Simulation summary

Within r2SCAN+rVV10//rev-vdW-DF2, an adlayer of (CH3)3CN on Mo(321) (1.11 nm² cell) (remark: not checked against measurements; a forced packing, past saturation) is found to have an average formation energy per adsorbate at a coverage of 5.4 nm⁻², relative to gas-phase CH4, NH3 and H2 of 2.43 eV. Within ωB97M-V//r2SCAN+rVV10 with a CCSD(T) cluster correction, the reaction O-Si(nPr)Cl2* + H2O → O-Si(nPr)Cl(OH)* + HCl (co-reactant's ligand exchange; following O-H* + Si(nPr)Cl3 → O-Si(nPr)Cl2* + HCl; the grafted Si is bonded to one O of the surface) on silanol-terminated SiO2(101) in the α-cristobalite structure, αOH = 4.9 OH/nm² (single silanols only) (1.63 nm² slab cell) (remark: r2SCAN+rVV10 missed its lab check on barriers) is found to have an activation energy from the adsorbed state of 0.68 eV, an energy of the transition state above the separated reactants of 0.14 eV, a backward barrier from the adsorbed products of 0.81 eV and an overall barrier height, largest energy difference between any state and a later, higher one, counting desorption of 0.72 eV. Within B2GP-PLYP-D3(BJ)//ωB97X-D3(BJ), the dissociation of an isolated LaOBr molecule into LaBr and O⁻ upon capture of a free electron (remark: not checked against measurements; a ground state's spin is unsure) is found to have a thermochemical threshold at 0 K of 6.23 eV. gaseous pyrimidine was studied in ωB97X-D3(BJ), where its zero-point energy EZP equals 2.118 eV. Within HSE06, a defect pair of aluminum replacing hafnium and interstitial hydrogen in monoclinic hafnium(IV) oxide (μ_tot(q = -1) = 1 μB, μ_tot(q = -2) = 0 μB, q = -1 in a metastable atomic configuration) (remark: one charge is never the lowest (negative U); it has rearranged away from the named sites; one vibration describes it poorly; the host also self-traps holes; such barriers missed their lab check, and real ones can be far lower) is found to have an Eb (Marcus), hole capture, q = -2 of 0.12 eV. Within DD-RSH-CAM, N on Te's site in 2H-MoTe2 (space group P63/mmc) (remark: a less sure level; this method missed its lab check) is found to have a (0/1−) charge transition level above the VBM of 0.55 eV and a (0/1−) charge transition level below the CBM of 0.59 eV. Within transition-state theory with Eckart tunneling on ωB97M-V//ωB97X-D3(BJ), the gas-phase reaction WCl5 + Si(CH3)(OSiH3)3 → W(CH3)Cl4 + SiCl(OSiH3)3 (second reactant: a molecular model of a methyl; surface modeled: a low-k organosilicate) (remark: not checked against measurements; strong spin-orbit coupling is left out) is found to have a common logarithm of the high-pressure limiting rate coefficient in cm³ molecule⁻¹ s⁻¹ at 100 °C of -36.5, a common logarithm of the high-pressure limiting rate coefficient in cm³ molecule⁻¹ s⁻¹ at 200 °C of -32.2, a common logarithm of the high-pressure limiting rate coefficient in cm³ molecule⁻¹ s⁻¹ at 300 °C of -29.4 and a common logarithm of the high-pressure limiting rate coefficient in cm³ molecule⁻¹ s⁻¹ at 400 °C of -27.5. A Zr atom (bonded to 4 Cl, and to 2 Si of the surface) of intact adsorbed ZrCl4 on clean Si(100)-p(2×2) with buckled dimers (surface coverage 0.85 nm⁻²) was studied in HSE06 ΔSCF on r2SCAN+rVV10 geometries (remark: its lab check passed, but had no case like this; partly dissociated, with a bond stretched by over 18%; its calibration, in a metal, may not carry over; at best metastable, as a reacted form is lower; less sure, as electrons probably drifted into a level that the hole pulls down; less sure for a transition metal in a compound), where its Zr 3d5/2 binding energy (referenced to the vacuum level of the adsorbate-free surface, calibrated to one measured line) equals 185.76 eV.